crystal	symmetry	system	observed	theory	result
Y₃LuS₄Te₂	C2	-	-	PET-OMat-S (machine-learned potential)	V/N 30 Å³ per atom
Co4PtNi	Pmm2	(110) surface, 6.2 Å film	-	PBEsol	net magnetization 1.3 μB/atom
Mg₃Nb₆O₁₁	P3̄m1	Er substitutional on Mg (4-fold site), 1 in 6	-	MACE-MPA-0 (machine-learned potential)	substitutional energy -0.8 eV
RbAcIn₂Br₆	R3	Mg substitutional on In (site 1 of 2), 1 in 6	-	r2SCAN	total spin moment per cell 1 μ_B; largest single-site spin moment (m_max) 0.175 μ_B
Sr₄HgPb₂	R3̄m	Ga substitutional on Pb, 1 in 8	-	r2SCAN	a 5.699 angstrom; unit-cell parameter c 27.89 angstrom; mean distance between the dopant and its 8 nearest neighbours 3.446 angstrom; relative change in volume per atom -0.976 %
Ga₃Al₂NP₄	-	(010)-oriented film, about 8 Å thick (on the ordered crystal's own axes)	-	HSEsol	ionization energy 6.1 eV
Na₂LiRhCl₆	R3	neutral vacant Na site (site 1 of 2), 30-atom cell	-	r2SCAN	total spin moment per cell 1 μ_B; largest single-site spin moment (m_max) 0.360 μ_B
CoSi	Pnma	(100) surface, 10.6 Å film	CoSi (P213): work function = 4.87 eV (polycrystal)	LDA	work function Φ 5.1 eV
ScInAl	P-6m2	-	-	r2SCAN	mean density of states in a window of roughly ±0.4 eV centred on E_F 0.410 states/eV per atom
VWMoGe₆	Fmm2	-	-	PET-OMat-S (machine-learned potential)	bulk modulus B_0 149 GPa
Sc₂Hf₂Ir₃	R3̄m	-	-	r2SCAN	mean density of states in a window of roughly ±0.4 eV centred on E_F 0.340 states/eV per atom
In₄N₃As (112̄0) surface	P3m1	7.3 Å film	-	N12	E_vac − E_CBM 4.3 eV